Calculated properties

* the gas-phase silylation NbBr5 + SiH2Cl2 → Nb(SiHCl2)Br4 + HBr: ωB97X-D3(BJ) length of the first reactant's niobium–bromine bond undergoing reaction 2.45 Å, Mayer's bond order for the reacting niobium-bromine bond in the first-listed reactant 1.16, Hirshfeld charge of Nb in the first reactant 0.61 e, r(H-Si) for the reacting bond of reactant 2 1.47 Å, Mayer bond order (MBO) of the reactive H–Si bond in the second reactant 0.94